First-principles data

Ca<sub>24</sub>PdSn<sub>3</sub>O<sub>30</sub>(O<sub>2</sub>) [No. 99] was studied in r²SCANh, where its formation enthalpy equals -2.8 eV/atom.